* Hf2ZrSe6 (space group C2/m), sheet, 3 layers: PBEsol ionization potential 5.45 eV
* Heusler AlAu2Mn(110) slab, film thickness 6.8 Å: RPBE density of states within about 0.2 eV of the Fermi level 0.488 states/eV per atom, spin polarisation near the Fermi level -17.16 %, largest spin moment on one atom 4.049 μB
* PaPt3 (space group No. 194): LDA (remark: doubtful: it includes the strain energy of another functional's geometry) formation energy -1.00 eV per atom
* HgSSeZn(11-20) slab (space group No. 156), film thickness 10.1 Å: HSE06 electron affinity 4.11 eV
* AlCl6Ga (space group No. 5), atomically thin sheet, layer count 1: LDA (remark: doubtful) hole mass (harmonic mean over directions) 1.042 m_e
* Au3Cd(111) slab (space group No. 221), film thickness 9.7 Å: WC (remark: doubtful: it includes the strain energy of another functional's geometry) surface energy 0.93 J/m²
* SiGe (space group Cm), (010) surface, 4.0 Å film, hydrogen-capped: PBE calculated smallest direct gap 2.030 eV
* thorium dodecaboride (ThB12) (space group No. 225), (001) slab, film thickness 11.3 Å: PBEsol (remark: doubtful: the average over energy may be far from the value at the Fermi level itself, and can even change the other way) density of states within about 0.2 eV of the Fermi level 0.285 states/eV per atom
* C54-titanium disilicide(010) slab, film thickness 10.3 Å: PBE density of states within about 0.2 eV of the Fermi level 0.543 states/eV per atom
* Ac3La, (111) thin film, thickness ≈ 9 Å, Y substituted for the outermost Ac: PBEsol density of states within about 0.2 eV of the Fermi level 2.142 states/eV per atom
* Ge2NiPt(100) slab (space group No. 31), film thickness 3.7 Å: optB88-vdW work function 5.09 eV
* Bi2Sb2SeTe5 (space group No. 6), atomically thin sheet, layer count 1: HSE06@PBE calculated smallest direct gap 1.440 eV
* zinc-blende indium(III) arsenide(110) slab, film thickness 17.2 Å: PBEsol ionization potential 4.85 eV [experiment: ionisation energy 5.31 eV (single crystal, (110) face, 2.5e+15 carriers per cm³, 300 K, photoelectric emission)]
* Cd4SeTe3 (space group No. 215): PBEsol volume 32.7 Å³ per atom
* Mo3N4W (space group No. 187): MACE-MPA-0 (machine-learned potential) bulk modulus 429 GPa
* O4RuZr (space group No. 65): PBE lattice constant a 6.673 Å, lattice constant b 6.721 Å, lattice constant c 3.212 Å